Computed values

formula, case, functional, remark, "binding energy (bound if positive) versus interstitial F at a depth of 6.0 Å in Al0.25Ga0.75N, Fermi energy at mid-gap of Al0.25Ga0.75N [eV]"
an N dangling bond (backed by two Ga and one Al) with added F near the interface of Si3N4 on the polar faces of Al0.25Ga0.75N, "1.1 Å into the Al0.25Ga0.75N from interface 2, the N face, (000-1), of Al0.25Ga0.75N against Si3N4", HSE06, "one site in one model; the site was built around H, so may be tight; a lower structure may be missing; not checked against measurements", 1.01